Computed values

At the transition-state theory on r²SCAN+rVV10 level, a single Nb atom adsorbed on Al(111) (remark: this method missed its lab check on barriers; functionals disagree on its spin; the prefactor is assumed, and may be tenfold off) shows a site-exchange rate per path with a top-layer atom, 25 °C of 4.9 s⁻¹, a site-exchange rate per path with a top-layer atom, 100 °C of 1100 s⁻¹, a site-exchange rate per path with a top-layer atom, 250 °C of 530000 s⁻¹ and a site-exchange rate per path with a top-layer atom, 400 °C of 1.6e+07 s⁻¹.